Relaxed structures from a DFT study of Zr on Ga's site in GaAl3P4 (P-43m)

They can include metastable forms and reference structures, such as a clean host or a free molecule. Learned potentials proposed many of the starting structures, and made any amorphous part.

A periodic cell (Al18Ga5P24Zr, charge +1), relaxed in r2SCAN with forces of up to 0.18 eV/Å left:
48
Lattice="-5.4726 -5.4726 5.4726 -5.4726 5.4726 5.4726 -5.4726 0 -10.9453" pbc="T T T"
P -6.825 1.357 -6.853
Al -8.157 -2.686 -5.489
Ga -5.459 -0.001 -5.483
Al -8.169 2.696 -5.45
P -6.814 -1.35 -4.099
P -9.573 1.361 -4.105
P -9.477 -4.006 -4.01
Al -13.642 0.021 -2.771
Al -2.78 -0.017 -2.789
Al -10.954 -2.685 -2.693
Al -8.199 0.002 -2.738
Al -10.916 2.694 -2.697
Al -5.476 2.732 -2.739
P -6.825 -4.091 -1.353
P -4.103 -1.37 -1.38
P -9.563 -1.344 -1.354
P -6.841 1.373 -1.376
P -9.567 4.1 -1.369
P -12.31 1.354 -1.349
Al -8.206 -2.731 -0.004
Ga -10.935 -0.003 0.02
Ga -5.478 -0.002 -0.028
Al -8.208 2.726 -0.003
P -9.588 -4.089 1.346
P -6.85 -1.343 1.346
P -4.105 1.356 1.344
P -12.312 -1.37 1.372
P -9.574 1.372 1.369
P -6.848 4.1 1.361
Al -5.46 -2.687 2.685
Al -8.214 0.002 2.73
Al -10.94 2.732 2.731
Al -5.5 2.697 2.692
Al -13.633 -0.017 2.781
Al -2.775 0.02 2.766
P -6.936 -4.008 4.004
P -4.023 4.012 4.02
P -9.597 -1.351 4.091
P -4.112 -1.371 4.109
P -6.842 1.36 4.099
Al -8.249 2.694 5.442
Zr -5.476 -5.456 5.476
Al -8.256 -2.687 5.482
Ga -10.953 -0.005 5.474
Ga -5.47 0.006 5.469
P -6.83 -1.367 6.829
P -9.591 1.354 6.846
P -6.927 4.003 6.925

A periodic cell (Al18Ga5P24Zr, charge -1, atomic moments summing to 1.1 μB), relaxed in r2SCAN with forces of up to 0.20 eV/Å left:
48
Lattice="-5.4726 -5.4726 5.4726 -5.4726 5.4726 5.4726 -5.4726 0 -10.9453" pbc="T T T"
P -6.828 1.356 -6.876
Al -8.171 -2.712 -5.469
Ga -10.947 -0.005 -5.464
Ga -5.459 0.003 -5.52
Al -8.176 2.716 -5.496
P -6.801 -1.344 -4.114
P -9.567 1.372 -4.111
P -9.464 -4.006 -4.013
Al -8.199 0.002 -2.754
Al -2.769 0.015 -2.788
Al -10.915 -2.704 -2.721
Al -13.647 -0.015 -2.747
Al -10.943 2.7 -2.709
P -14.957 -1.452 -1.455
P -4.084 -1.378 -1.386
P -6.837 1.372 -1.385
P -9.551 4.09 -1.383
P -6.825 -4.092 -1.349
P -9.565 -1.332 -1.347
P -12.301 1.345 -1.342
Al -8.203 -2.722 -0.008
Ga -10.945 -0.008 0.033
Ga -5.454 0.006 -0.037
Zr -0.049 0.013 0.009
Al -8.202 2.728 -0.002
P -9.597 -4.097 1.322
P -6.838 -1.33 1.332
P -4.089 1.353 1.339
P -12.313 -1.384 1.386
P -9.57 1.372 1.377
P -6.856 4.089 1.376
Al -10.935 -2.736 2.73
Al -5.485 -2.704 2.701
Al -8.196 0.01 2.74
Al -10.938 2.74 2.736
Al -5.449 2.713 2.715
Al -13.644 0.014 2.755
Al -2.78 -0.016 2.771
P -6.978 -3.974 3.975
P -4.132 -1.379 4.128
P -9.613 -1.325 4.1
P -6.833 1.373 4.111
Al -8.245 -2.684 5.454
Ga -10.97 0.004 5.498
Al -8.241 2.69 5.489
P -6.828 -1.376 6.829
P -9.598 1.341 6.862
P -6.972 3.973 6.97

A periodic cell (Al18Ga5P24Zr, charge -3), relaxed in r2SCAN with forces of up to 0.15 eV/Å left:
48
Lattice="-5.4726 -5.4726 5.4726 -5.4726 5.4726 5.4726 -5.4726 0 -10.9453" pbc="T T T"
Zr -5.713 -0.062 -10.7
P -9.565 -1.356 -6.851
P -6.834 1.396 -6.843
Al -8.156 -2.724 -5.509
Ga -5.464 0.031 -5.496
Al -8.216 2.794 -5.507
P -9.443 -4.044 -4.061
P -6.811 -1.345 -4.118
P -9.547 1.364 -4.139
Al -10.925 -2.761 -2.781
Al -13.648 -0.027 -2.757
Al -8.203 0.002 -2.759
Al -2.754 0.011 -2.788
Al -5.462 -2.723 -2.743
Al -10.89 2.654 -2.707
P -6.818 -4.075 -1.351
P -9.576 -1.357 -1.386
P -4.091 -1.357 -1.376
P -6.851 1.387 -1.38
P -9.568 4.115 -1.388
P -12.282 1.315 -1.349
Al -8.201 -2.704 -0.02
Ga -10.919 -0.02 0.027
Ga -5.473 0.027 -0.014
Al -8.214 2.738 -0.009
P -9.589 -4.067 1.34
P -6.835 -1.346 1.348
P -12.306 -1.372 1.387
P -9.565 1.384 1.382
P -4.126 1.402 1.359
P -6.866 4.108 1.352
Al -10.936 -2.719 2.737
Al -5.439 -2.729 2.693
Al -13.631 0.011 2.744
Al -8.188 0.011 2.733
Al -2.748 0.08 2.73
Al -5.457 2.799 2.746
P -6.892 -4.051 3.973
P -9.563 -1.356 4.099
P -6.815 1.373 4.087
Al -8.248 2.659 5.424
Al -8.179 -2.764 5.45
Ga -10.953 -0.015 5.461
Ga -5.464 -0.021 5.463
P -6.823 -1.385 6.817
P -9.587 1.317 6.829
P -7.084 3.839 7.08
P -9.568 -1.294 9.563

A periodic cell (Al18Ga5P24Zr, charge -2, atomic moments summing to 1.2 μB), relaxed in r2SCAN with forces of up to 0.19 eV/Å left:
48
Lattice="-5.4726 -5.4726 5.4726 -5.4726 5.4726 5.4726 -5.4726 0 -10.9453" pbc="T T T"
P -6.829 1.352 -6.866
P -9.594 -1.367 -6.811
Al -8.191 -2.736 -5.459
Ga -5.465 0.007 -5.502
Al -8.175 2.704 -5.488
P -12.292 -1.369 -4.115
P -6.817 -1.346 -4.11
P -9.572 1.367 -4.106
P -9.504 -4.038 -4.033
P -12.438 3.964 -3.943
Al -13.651 -0.003 -2.754
Al -2.755 0.011 -2.779
Al -10.918 -2.723 -2.725
Al -5.467 -2.724 -2.74
Al -8.197 0.013 -2.742
Al -10.941 2.68 -2.688
P -14.935 -1.458 -1.465
P -4.072 -1.387 -1.386
P -9.569 -1.333 -1.355
P -6.832 1.385 -1.377
P -9.564 4.099 -1.379
P -6.822 -4.083 -1.347
P -12.312 1.333 -1.333
Al -8.206 -2.711 -0.009
Ga -10.939 -0.006 0.034
Ga -5.447 -0.004 -0.046
Zr -0.085 -0.031 -0.021
Al -8.208 2.739 -0.005
P -9.594 -4.09 1.333
P -6.829 -1.33 1.325
P -4.085 1.356 1.326
P -12.323 -1.372 1.383
P -9.562 1.376 1.383
P -6.853 4.087 1.377
Al -10.945 -2.723 2.724
Al -5.473 -2.684 2.709
Al -8.19 -0.006 2.739
Al -5.441 2.718 2.711
Al -13.66 0.031 2.757
Al -2.771 -0.002 2.766
P -6.962 -3.964 3.958
P -9.608 -1.336 4.097
P -6.838 1.383 4.097
Al -8.22 -2.684 5.45
Ga -10.969 -0.007 5.49
Ga -5.481 0.005 5.47
Al -8.226 2.699 5.496
P -9.605 1.35 6.854

A periodic cell (Al18Ga5P24Zr, atomic moments summing to 0.6 μB), relaxed in r2SCAN with forces of up to 0.20 eV/Å left:
48
Lattice="-5.4726 -5.4726 5.4726 -5.4726 5.4726 5.4726 -5.4726 0 -10.9453" pbc="T T T"
P -6.812 1.348 -6.864
Al -8.154 -2.681 -5.474
Ga -5.44 0.007 -5.497
Al -8.168 2.685 -5.474
P -6.798 -1.329 -4.106
P -9.569 1.355 -4.103
P -9.467 -3.975 -4.014
Al -2.761 0.003 -2.764
Al -10.936 -2.686 -2.701
Al -5.47 -2.733 -2.742
Al -13.664 -0.001 -2.75
Al -8.199 0.001 -2.737
Al -10.936 2.687 -2.7
P -6.834 -4.088 -1.355
P -4.095 -1.378 -1.381
P -6.836 1.376 -1.378
P -9.56 4.094 -1.381
P -9.571 -1.333 -1.343
P -12.318 1.348 -1.342
Al -8.206 -2.722 -0.003
Ga -10.949 0 0.027
Ga -5.463 0.002 -0.034
Al -8.207 2.73 -0.004
P -9.58 -4.088 1.348
P -6.841 -1.333 1.335
P -4.096 1.351 1.337
P -12.319 -1.379 1.374
P -9.577 1.377 1.371
P -6.855 4.094 1.372
Al -10.944 -2.733 2.734
Al -5.478 -2.69 2.693
Al -8.214 0.002 2.728
Al -2.755 -0.002 2.747
Al -5.48 2.691 2.696
Al -13.652 0.003 2.757
P -6.946 -3.977 4.008
P -4.016 3.974 4.016
P -4.107 -1.368 4.106
P -9.613 -1.331 4.097
P -6.846 1.354 4.097
Zr -5.476 -5.463 5.477
Al -8.259 -2.68 5.466
Ga -10.973 0.003 5.487
Ga -5.471 -0.002 5.469
Al -8.25 2.682 5.466
P -6.837 -1.364 6.834
P -9.605 1.344 6.855
P -6.936 3.967 6.931

A periodic cell (Al36Ga11P48Zr, charge +1), relaxed in r2SCAN:
96
Lattice="5.4726 10.9453 5.4726 5.4726 5.4726 -10.9453 -5.4726 10.9453 -5.4726" pbc="T T T"
Al 0.02 13.644 -13.634
P 1.37 15.056 -12.308
Al 2.7 8.254 -10.924
Ga 0.004 10.954 -10.944
Al 2.741 13.684 -10.938
Ga -0.002 16.422 -10.937
Al 2.734 19.153 -10.936
P 4.105 9.589 -9.576
P 1.371 12.319 -9.577
P -1.37 15.052 -9.575
P 4.104 15.054 -9.576
P 1.368 17.787 -9.573
P 4.103 20.527 -9.578
Al -2.69 10.973 -8.257
Al 2.687 5.5 -8.161
Al -0.001 8.218 -8.204
Al 5.451 8.256 -8.166
Al 2.734 10.953 -8.204
Al 0.008 13.688 -8.214
Al 5.465 13.68 -8.212
Al 2.735 16.415 -8.21
Al 5.465 19.153 -8.212
Al 2.733 21.885 -8.209
P 6.83 20.533 -6.85
P 4.099 6.849 -6.837
P 1.371 9.58 -6.842
P 6.846 9.593 -6.823
P -1.366 12.322 -6.846
P 4.1 12.32 -6.842
P 1.371 15.048 -6.845
P 6.833 15.055 -6.843
P 4.098 17.791 -6.846
P 1.363 20.525 -6.843
P 4.093 23.25 -6.83
Al 2.739 2.745 -5.472
Ga 0.001 5.48 -5.468
Al -2.689 8.172 -5.452
Al 2.731 8.215 -5.464
Ga 0.008 10.95 -5.475
Ga 5.457 10.948 -5.467
Al 8.16 13.642 -5.493
Al -2.693 13.729 -5.493
Al 2.734 13.683 -5.473
Ga 0.005 16.421 -5.488
Ga 5.462 16.424 -5.473
Al 2.733 19.158 -5.483
P 1.368 6.846 -4.101
P -1.362 9.583 -4.103
P 4.101 9.575 -4.102
P 1.372 12.315 -4.105
P 6.825 12.305 -4.095
P -1.35 15.066 -4.099
P 4.102 15.053 -4.109
P 1.377 17.778 -4.12
P 6.836 17.795 -4.104
P 4.115 20.519 -4.122
P -4.028 12.406 -4.028
P 9.482 14.967 -4.01
Al 0.021 2.781 -2.772
Al -0.021 19.115 -2.784
Al -2.732 5.474 -2.731
Al 2.741 5.48 -2.739
Al 0.007 8.211 -2.731
Al 5.472 8.21 -2.738
Al -2.696 10.933 -2.696
Al 2.735 10.942 -2.739
Al 0.01 13.68 -2.738
Al 5.462 13.685 -2.739
Al 2.735 16.413 -2.739
P 1.461 20.439 -1.463
P 1.369 4.116 -1.369
P 4.103 6.848 -1.373
P -1.372 6.851 -1.372
P 1.369 9.581 -1.368
P -1.359 12.327 -1.359
P 4.097 12.317 -1.375
P 6.822 15.046 -1.357
P 1.368 15.054 -1.369
P -1.373 17.789 -1.372
P 4.115 17.777 -1.379
Ga 0 5.487 -0.001
Al 2.733 8.207 -0.007
Ga -0.001 10.941 -0.001
Ga 5.471 10.951 -0.011
Al 2.733 13.679 -0.007
Ga -0.001 16.415 -0.001
Zr 0.006 21.867 0.007
P 1.37 6.848 1.37
P 4.102 9.583 1.36
P 1.358 12.321 1.359
P 6.839 12.322 1.364
P 4.095 15.06 1.358
P 1.37 17.79 1.37
Al 2.731 5.472 2.731
Al 2.698 10.931 2.699
P 4.033 12.394 4.034

A periodic cell (Al36Ga11P48Zr, atomic moments summing to 0.6 μB), relaxed in r2SCAN:
96
Lattice="5.4726 10.9453 5.4726 5.4726 5.4726 -10.9453 -5.4726 10.9453 -5.4726" pbc="T T T"
P 1.445 17.891 -14.947
Al 2.761 16.419 -13.653
Al -0.002 13.629 -13.629
P 1.371 15.045 -12.311
P 4.112 17.793 -12.3
Al 2.714 8.231 -10.946
Al -2.736 13.678 -10.942
Al 2.738 13.678 -10.941
Ga -0.004 16.417 -10.948
Al 2.735 19.154 -10.936
P 4.104 9.575 -9.576
P 1.369 12.309 -9.579
P -1.37 15.048 -9.578
P 4.109 15.045 -9.578
P 1.367 17.782 -9.575
P 4.106 20.522 -9.573
Al 5.472 8.253 -8.159
Al 2.736 10.942 -8.211
Al 8.206 10.942 -8.207
Al -0.002 13.672 -8.217
Al 5.474 13.678 -8.204
Al 2.737 16.408 -8.215
Al 5.474 19.148 -8.212
Al 2.735 21.881 -8.201
P 1.37 15.034 -6.856
P 4.102 17.781 -6.851
P 4.093 6.846 -6.842
P 1.368 9.575 -6.844
P 6.841 9.605 -6.806
P -1.378 12.312 -6.847
P 4.098 12.314 -6.842
P 6.846 15.05 -6.84
P 1.364 20.517 -6.841
P 6.833 20.53 -6.849
P 4.094 23.228 -6.808
Ga -0.006 5.483 -5.475
Al 2.73 8.208 -5.469
Ga -0.002 10.945 -5.477
Ga 5.461 10.955 -5.452
Al -2.71 13.706 -5.472
Al 2.735 13.678 -5.474
Al 8.183 13.651 -5.468
Ga 0.009 16.407 -5.496
Ga 5.473 16.417 -5.473
Zr 10.937 16.412 -5.469
Al 2.739 19.148 -5.482
Ga 5.476 21.878 -5.467
P 1.365 6.843 -4.103
P -1.374 9.581 -4.107
P 4.097 9.572 -4.101
P 1.37 12.31 -4.105
P 6.828 12.305 -4.085
P 4.106 15.045 -4.107
P -1.352 15.065 -4.104
P 1.381 17.754 -4.14
P 6.85 17.782 -4.104
P 4.121 20.506 -4.122
P 9.499 14.94 -3.988
Al 0.005 2.78 -2.784
Al 0.005 19.101 -2.787
Al 2.767 21.88 -2.768
Al 2.735 5.471 -2.74
Al -0.004 8.209 -2.74
Al 5.471 8.205 -2.738
Al 2.731 10.937 -2.734
Al 0.002 13.678 -2.738
Al 5.469 13.683 -2.727
Al 2.738 16.407 -2.741
Al 8.177 16.409 -2.703
Al 5.476 19.148 -2.739
P 1.44 20.422 -1.477
P 1.371 4.104 -1.372
P -1.372 6.844 -1.373
P 4.102 6.839 -1.377
P 1.364 9.572 -1.369
P 4.099 12.309 -1.371
P 1.366 15.048 -1.371
P -1.372 17.787 -1.374
P 4.112 17.777 -1.381
P 6.821 15.047 -1.343
Ga -0.001 5.473 -0.002
Al 2.735 8.202 -0.005
Ga 0 10.944 -0.001
Ga 5.473 10.944 0.003
Al 2.735 13.678 -0.006
Ga 0 16.418 0.001
Al 2.759 19.13 -0.005
P 4.095 15.071 1.343
P 1.369 6.842 1.37
P 4.102 9.568 1.363
P 1.36 12.313 1.354
P 6.847 12.314 1.369
P 1.372 17.789 1.372
Al 2.713 10.94 2.707
Al 2.738 16.415 2.733
P 4.028 12.415 3.997

A periodic cell (Al18Ga5P24Zr, charge +1), relaxed in HSE06:
48
Lattice="-5.4726 -5.4726 5.4726 -5.4726 5.4726 5.4726 -5.4726 0 -10.9453" pbc="T T T"
P -6.828 1.357 -6.85
Al -8.16 -2.691 -5.491
Ga -5.458 0.001 -5.478
Al -8.172 2.701 -5.45
P -6.819 -1.353 -4.1
P -9.572 1.362 -4.104
P -9.489 -4.016 -4.02
Al -13.646 0.02 -2.767
Al -2.776 -0.019 -2.783
Al -10.958 -2.69 -2.696
Al -8.202 0 -2.738
Al -10.914 2.699 -2.7
Al -5.475 2.733 -2.738
P -6.831 -4.09 -1.36
P -4.105 -1.371 -1.377
P -9.566 -1.35 -1.356
P -12.31 1.356 -1.353
P -6.843 1.373 -1.379
P -9.567 4.101 -1.367
Al -8.207 -2.733 -0.003
Ga -10.932 0 0.018
Ga -5.481 0.001 -0.026
Al -8.207 2.727 -0.004
P -6.847 -1.349 1.349
P -4.106 1.357 1.348
P -9.584 -4.09 1.352
P -12.309 -1.37 1.37
P -9.571 1.373 1.372
P -6.848 4.102 1.359
Al -5.457 -2.691 2.689
Al -8.212 0 2.73
Al -10.94 2.733 2.73
Al -5.501 2.701 2.694
Al -13.637 -0.019 2.775
Al -2.771 0.019 2.763
P -6.924 -4.019 4.014
P -4.036 4.023 4.031
P -9.594 -1.354 4.092
P -4.111 -1.369 4.11
P -6.843 1.362 4.097
Al -8.245 2.698 5.443
Zr -5.476 -5.455 5.477
Al -8.253 -2.692 5.483
Ga -10.955 -0.001 5.469
Ga -5.471 0.007 5.469
P -6.832 -1.367 6.83
P -9.588 1.355 6.844
P -6.914 4.016 6.914

A periodic cell (Al18Ga5P24Zr, charge -1, net moment 2 μB), relaxed in HSE06:
48
Lattice="-5.4726 -5.4726 5.4726 -5.4726 5.4726 5.4726 -5.4726 0 -10.9453" pbc="T T T"
P -6.822 1.348 -6.87
Al -8.178 -2.708 -5.459
Ga -5.453 0.004 -5.509
Al -8.183 2.707 -5.501
P -6.806 -1.339 -4.109
P -9.573 1.373 -4.11
P -9.471 -4.005 -4.011
P -12.413 3.991 -4.003
Al -8.208 0.006 -2.751
Al -2.759 0.017 -2.772
Al -10.922 -2.707 -2.72
Al -5.466 -2.728 -2.734
Al -13.656 -0.025 -2.746
Al -10.959 2.699 -2.711
P -4.084 -1.38 -1.381
P -6.84 1.376 -1.388
P -9.56 4.089 -1.383
P -6.827 -4.09 -1.348
P -9.574 -1.333 -1.347
P -12.316 1.343 -1.338
Al -8.206 -2.718 -0.005
Ga -10.949 0.001 0.032
Ga -5.459 0.005 -0.041
Al -8.204 2.734 -0.003
P -9.588 -4.092 1.335
P -6.836 -1.33 1.335
P -4.094 1.345 1.337
P -12.324 -1.379 1.375
P -9.57 1.377 1.38
P -6.85 4.09 1.376
Al -10.944 -2.73 2.726
Al -5.487 -2.703 2.707
Al -8.201 0.008 2.741
Al -5.448 2.706 2.711
Al -13.655 0.017 2.756
Al -2.763 -0.024 2.752
P -6.953 -3.991 3.989
P -4.019 4.011 4.019
P -4.121 -1.374 4.122
P -9.607 -1.336 4.1
P -6.838 1.373 4.104
Zr -5.496 -5.454 5.475
Al -8.237 -2.702 5.452
Ga -10.964 0.004 5.496
Ga -5.473 -0.002 5.473
Al -8.233 2.697 5.495
P -6.826 -1.374 6.824
P -9.596 1.341 6.863

A periodic cell (Al18Ga5P24Zr, net moment 1 μB), relaxed in HSE06:
48
Lattice="-5.4726 -5.4726 5.4726 -5.4726 5.4726 5.4726 -5.4726 0 -10.9453" pbc="T T T"
P -6.809 1.343 -6.862
P -9.498 3.986 -6.916
Al -8.158 -2.686 -5.474
Ga -5.439 0.007 -5.49
Al -8.168 2.687 -5.478
P -6.801 -1.335 -4.107
P -9.57 1.359 -4.105
P -9.478 -3.989 -4.028
Al -2.756 0.002 -2.761
Al -10.936 -2.695 -2.708
Al -13.666 -0.004 -2.747
Al -8.2 0.004 -2.741
Al -10.938 2.694 -2.705
P -6.838 -4.087 -1.362
P -4.093 -1.377 -1.376
P -9.57 -1.338 -1.35
P -6.838 1.376 -1.378
P -9.563 4.096 -1.38
P -12.316 1.347 -1.344
Al -8.206 -2.722 -0.004
Ga -10.944 -0.001 0.022
Ga -5.467 0.001 -0.032
Al -8.207 2.733 -0.004
P -6.842 -1.336 1.341
P -4.097 1.349 1.338
P -9.576 -4.087 1.354
P -12.319 -1.376 1.368
P -9.575 1.376 1.37
P -6.849 4.097 1.371
Al -10.948 -2.731 2.733
Al -5.478 -2.695 2.699
Al -8.213 0.004 2.732
Al -2.749 -0.005 2.743
Al -10.939 2.741 2.732
Al -5.476 2.695 2.699
Al -13.657 0.002 2.752
P -6.936 -3.989 4.02
P -4.107 -1.365 4.105
P -9.61 -1.336 4.098
P -6.843 1.359 4.1
Zr -5.474 -5.46 5.472
Al -8.254 -2.686 5.467
Ga -10.973 0.005 5.48
Ga -5.471 -0.003 5.47
Al -8.246 2.685 5.473
P -6.835 -1.363 6.834
P -9.607 1.341 6.856
P -6.921 3.983 6.914

A periodic cell (Al18Ga5P24Zr, charge -3), relaxed in HSE06:
48
Lattice="-5.4726 -5.4726 5.4726 -5.4726 5.4726 5.4726 -5.4726 0 -10.9453" pbc="T T T"
P -9.546 -1.347 -6.869
P -6.84 1.406 -6.832
Al -8.165 -2.724 -5.514
Ga -10.93 -0.038 -5.485
Ga -5.469 0.033 -5.491
Al -8.234 2.813 -5.507
P -9.459 -4.052 -4.088
P -6.816 -1.35 -4.117
P -9.544 1.36 -4.144
Al -10.93 -2.773 -2.787
Al -8.209 -0.002 -2.759
Al -2.736 0.015 -2.769
Al -5.465 -2.723 -2.741
Al -13.654 -0.032 -2.748
Al -10.881 2.656 -2.712
P -6.833 -4.076 -1.36
P -9.583 -1.364 -1.388
P -4.09 -1.358 -1.375
P -12.283 1.318 -1.353
P -6.852 1.388 -1.384
P -9.57 4.113 -1.38
Al -8.205 -2.705 -0.015
Ga -10.921 -0.02 0.024
Ga -5.471 0.029 -0.016
Al -8.21 2.74 -0.003
Zr -0.265 -0.074 0.263
P -6.83 -1.349 1.345
P -9.586 -4.071 1.351
P -12.311 -1.368 1.385
P -9.565 1.38 1.384
P -4.132 1.409 1.36
P -6.858 4.113 1.355
Al -10.935 -2.714 2.737
Al -5.428 -2.724 2.693
Al -13.656 0.012 2.729
Al -8.184 0.006 2.735
Al -2.727 0.095 2.71
Al -5.455 2.813 2.759
P -6.859 -4.054 3.978
P -9.558 -1.361 4.106
P -6.806 1.364 4.083
Al -8.24 2.654 5.415
Al -8.166 -2.779 5.452
Ga -10.954 -0.006 5.454
P -6.826 -1.389 6.821
P -9.582 1.316 6.827
P -7.086 3.828 7.082
P -9.583 -1.271 9.577

A periodic cell (Al18Ga5P24Zr, charge -2, net moment 3 μB), relaxed in HSE06:
48
Lattice="-5.4726 -5.4726 5.4726 -5.4726 5.4726 5.4726 -5.4726 0 -10.9453" pbc="T T T"
P -6.828 1.344 -6.865
P -9.586 -1.372 -6.819
Ga -5.457 0.014 -5.501
Al -8.174 2.697 -5.488
Al -8.193 -2.74 -5.449
P -12.292 -1.371 -4.117
P -6.817 -1.341 -4.111
P -9.579 1.372 -4.108
P -9.51 -4.042 -4.035
P -12.405 3.992 -3.977
Al -2.749 0.004 -2.762
Al -10.919 -2.732 -2.723
Al -5.473 -2.724 -2.74
Al -13.653 -0.015 -2.748
Al -8.205 0.021 -2.745
Al -10.951 2.689 -2.693
P -14.933 -1.467 -1.457
P -4.082 -1.385 -1.382
P -9.574 -1.333 -1.354
P -6.836 1.383 -1.384
P -9.559 4.098 -1.378
P -6.826 -4.084 -1.348
P -12.317 1.337 -1.333
Al -8.211 -2.714 -0.009
Ga -10.942 0.007 0.036
Ga -5.456 -0.007 -0.044
Zr -0.063 -0.017 -0.049
Al -8.207 2.736 -0.008
P -9.586 -4.091 1.34
P -6.833 -1.333 1.332
P -4.095 1.352 1.332
P -12.324 -1.37 1.38
P -9.563 1.378 1.385
P -6.849 4.088 1.375
Al -10.948 -2.727 2.722
Al -5.477 -2.687 2.714
Al -8.191 -0.007 2.747
Al -2.764 -0.017 2.749
Al -5.445 2.724 2.72
Al -13.663 0.039 2.755
P -6.963 -3.973 3.971
P -9.608 -1.338 4.099
P -6.839 1.38 4.102
Al -8.224 -2.687 5.454
Ga -10.966 -0.004 5.493
Ga -5.48 -0.003 5.463
Al -8.219 2.72 5.499
P -9.594 1.348 6.858

A periodic cell (Al18Ga5P24Zr, charge +1), relaxed in DD-RSH-CAM:
48
Lattice="-5.4726 -5.4726 5.4726 -5.4726 5.4726 5.4726 -5.4726 0 -10.9453" pbc="T T T"
P -6.831 1.36 -6.852
Al -8.161 -2.692 -5.491
Ga -5.459 0 -5.477
Al -8.173 2.702 -5.45
P -6.823 -1.357 -4.097
P -9.569 1.365 -4.101
P -9.49 -4.017 -4.021
Al -13.647 0.02 -2.767
Al -2.776 -0.019 -2.782
Al -10.958 -2.691 -2.697
Al -8.202 0.001 -2.738
Al -10.914 2.701 -2.701
Al -5.476 2.733 -2.737
P -6.834 -4.087 -1.364
P -9.562 -1.354 -1.36
P -4.102 -1.374 -1.38
P -12.313 1.36 -1.358
P -6.846 1.375 -1.382
P -9.564 4.098 -1.37
Al -8.207 -2.734 -0.003
Ga -10.932 0 0.016
Ga -5.481 0.001 -0.025
Al -8.207 2.727 -0.004
P -9.58 -4.087 1.356
P -12.311 -1.373 1.372
P -6.851 -1.354 1.352
P -9.568 1.375 1.374
P -4.102 1.361 1.352
P -6.85 4.099 1.362
Al -5.457 -2.692 2.69
Al -8.212 0 2.73
Al -10.94 2.733 2.729
Al -5.502 2.703 2.695
Al -13.638 -0.019 2.774
Al -2.77 0.019 2.762
P -6.923 -4.019 4.015
P -4.037 4.024 4.032
P -9.59 -1.358 4.089
P -4.107 -1.372 4.107
P -6.846 1.365 4.094
Al -8.243 2.699 5.443
Zr -5.476 -5.454 5.477
Al -8.252 -2.693 5.484
Ga -10.954 -0.001 5.468
Ga -5.471 0.007 5.469
P -6.836 -1.37 6.833
P -9.585 1.359 6.847
P -6.914 4.017 6.913

A periodic cell (Al18Ga5P24Zr, charge -1, net moment 2 μB), relaxed in DD-RSH-CAM:
48
Lattice="-5.4726 -5.4726 5.4726 -5.4726 5.4726 5.4726 -5.4726 0 -10.9453" pbc="T T T"
P -6.826 1.352 -6.873
Al -8.179 -2.709 -5.46
Ga -5.455 0.004 -5.509
Al -8.184 2.708 -5.501
P -6.809 -1.343 -4.106
P -9.57 1.376 -4.107
P -9.473 -4.007 -4.013
P -12.412 3.994 -4.004
Al -8.207 0.007 -2.751
Al -2.759 0.017 -2.771
Al -10.921 -2.708 -2.721
Al -5.465 -2.729 -2.735
Al -13.656 -0.024 -2.747
Al -10.959 2.701 -2.712
P -6.83 -4.088 -1.352
P -4.081 -1.382 -1.383
P -9.57 -1.336 -1.35
P -6.843 1.378 -1.389
P -9.557 4.087 -1.386
P -12.319 1.347 -1.343
Al -8.206 -2.719 -0.005
Ga -10.95 0.001 0.031
Ga -5.458 0.005 -0.039
Al -8.204 2.734 -0.003
P -9.586 -4.089 1.338
P -6.841 -1.333 1.338
P -4.09 1.35 1.341
P -12.326 -1.382 1.378
P -9.568 1.379 1.381
P -6.853 4.087 1.379
Al -10.945 -2.73 2.726
Al -5.487 -2.704 2.708
Al -8.201 0.009 2.741
Al -5.448 2.708 2.712
Al -13.656 0.017 2.755
Al -2.763 -0.024 2.753
P -6.951 -3.993 3.992
P -4.02 4.013 4.02
P -4.119 -1.378 4.119
P -9.604 -1.339 4.096
P -6.84 1.376 4.101
Zr -5.494 -5.456 5.475
Al -8.237 -2.702 5.452
Ga -10.964 0.004 5.495
Ga -5.473 -0.002 5.473
Al -8.232 2.698 5.495
P -6.829 -1.378 6.827
P -9.592 1.346 6.867

A periodic cell (Al18Ga5P24Zr, net moment 1 μB), relaxed in DD-RSH-CAM:
48
Lattice="-5.4726 -5.4726 5.4726 -5.4726 5.4726 5.4726 -5.4726 0 -10.9453" pbc="T T T"
P -6.812 1.344 -6.865
P -9.572 -1.364 -6.844
Al -8.162 -2.689 -5.476
Ga -5.438 0.003 -5.489
Al -8.169 2.689 -5.48
P -6.81 -1.338 -4.104
P -9.565 1.363 -4.103
P -9.484 -3.989 -4.031
Al -2.753 0.004 -2.755
Al -10.94 -2.695 -2.71
Al -5.472 -2.73 -2.74
Al -13.67 -0.004 -2.742
Al -8.203 0.003 -2.739
Al -10.937 2.693 -2.707
P -6.844 -4.087 -1.366
P -4.089 -1.383 -1.38
P -9.572 -1.342 -1.352
P -6.841 1.382 -1.386
P -9.558 4.091 -1.385
P -12.317 1.349 -1.347
Al -8.206 -2.72 -0.004
Ga -10.943 0.002 0.028
Ga -5.468 0.002 -0.038
Al -8.206 2.732 -0.003
P -6.84 -1.341 1.344
P -4.097 1.35 1.341
P -9.569 -4.086 1.357
P -12.322 -1.382 1.372
P -9.571 1.383 1.379
P -6.855 4.093 1.377
Al -10.942 -2.731 2.731
Al -5.474 -2.695 2.702
Al -13.661 0.003 2.746
Al -8.21 0.003 2.731
Al -2.745 -0.005 2.736
Al -5.477 2.695 2.7
P -6.929 -3.989 4.024
P -4.032 3.987 4.034
P -9.603 -1.339 4.096
P -6.849 1.364 4.096
Zr -5.473 -5.458 5.472
Al -8.252 -2.689 5.468
Ga -10.974 0.003 5.48
Ga -5.471 0 5.469
Al -8.244 2.688 5.475
P -6.842 -1.363 6.837
P -9.603 1.343 6.859
P -6.912 3.985 6.909
